Computed values

## low-density amorphous InGaZnO4 (5.24 g/cm³), In atom (bonded to 5 O at 2.03 to 2.29 Å), quenched structure 1, no defects
r2SCAN results
remark: such values missed their lab check, which had only other elements; a learned potential made the glass
nuclear quadrupole interaction constant C_Q(¹¹⁵In): -219 MHz
asymmetry parameter η of the electric field gradient tensor: 0.09

## SiO2 (amorphous, Si-CH3 coverage 4.1 nm⁻²), Zr atom (in a molecule with no bond to the surface; bonded to 3 N and 5 C) of intact adsorbed ZrCp(NMe2)3, adsorbate coverage of 0.69 per nm²
PBEsol ΔSCF on r2SCAN+rVV10 geometries results
remark: not checked against measurements; one small patch, and a learned potential made the glass; less sure for a transition metal in a compound
core-level Zr 3d5/2 binding-energy shift (relative to Zr bonded to 3 N and 5 C in gaseous ZrCp(NMe2)3): -0.73 eV

## cleavage of the In–O bond by aqueous HF2⁻ in the In(OH)F(H2O)-OIn(OH)2(H2O) cluster model of In2O3, 3 additional explicit waters, etchant concentration 1 mol/L, via initial coordination of the entering group to the metal
ωB97M-V/SMD//B3LYP-D4 results
remark: this method missed its lab check; the change with temperature is unreliable; rough, as its top isn't a saddle; the metal has fewer neighbors than in many solids, so may react far more easily than its film; the metal may hold too few waters; ωB97M-V's barriers on metals are below measured ones; forms with a further bridge, which can be much lower, were left out
Gibbs free energy barrier at 80 °C (largest rise from the reactants or any preceding minimum): 44.5 kJ/mol
log10(k_Eyring/s⁻¹) per bond at 80 °C with 1 mol/L etchant: 6.3

## elementary step cyclo[CH2CH2CH2CH2CH2]* → cyclo[CH2CH2CH2CH2CH]* + H* on the Mo(321) surface
r2SCAN+rVV10//rev-vdW-DF2 results
remark: the same calculation in rev-vdW-DF2 missed its lab check
reaction barrier measured from the adsorbed reactant: 0.34 eV
transition-state energy relative to the gas-phase reactant: -0.50 eV

## diamond cubic silicon, gold–oxygen defect pair (Au_Si–O_i), charge 0, spin 1/2, about Cs symmetry, nucleus: Au with 4 Si at 2.37 to 2.43 Å, part of the defect, 2.42 Å from the atom with the most spin
DD-PBE0 on HSE06 geometries results
∫(ρ↑ − ρ↓) dV over the atom's Voronoi cell: 0.157 electrons

## a shorted capacitor of polar (Pca21) HfO2 (001) between B-ended ZrB2(0001) electrodes, 8 cation planes thick, AlB2-type ZrB2 strained to fit the film, abrupt single-domain model, polarization counted from cubic fluorite
LDA on r2SCAN+rVV10 geometries results
remark: the same calculation in r2SCAN+rVV10 missed its lab check; includes any change in the interface's bonding
electron barrier with polarization pointing away from the electrode minus that with it pointing toward the electrode: -0.66 eV

## rocksalt magnesium oxide, phosphorus at the oxygen position
r2SCAN with HSE06 band edges results
remark: an unsure finite-size correction; the host's gap may be too narrow; this method missed its lab check
transition level ε(+5/+3) measured from the VBM: 1.60 eV
transition level ε(+5/+3) measured down from the CBM: 4.94 eV
transition level ε(+3/+1) measured from the VBM: 1.91 eV
transition level ε(+3/+1) measured down from the CBM: 4.63 eV

## vacancy-compensated Sc-doped Pca2₁ Hf0.5Zr0.5O2, Sc on 6.25% of cation sites and vacancies on 1.56% of O sites, ε_biax = +2%, (111) film, one Hf15Zr15Sc2O63 SQS, monodomain, axes: 1 long, 3 along P (P = 0 in fluorite)
LDA results
remark: not checked against measurements
second-order elastic constant C11: 348 GPa
second-order elastic constant C22: 384 GPa
second-order elastic constant C33: 384 GPa
second-order elastic constant C23: 125 GPa
second-order elastic constant C13: 106 GPa
second-order elastic constant C12: 134 GPa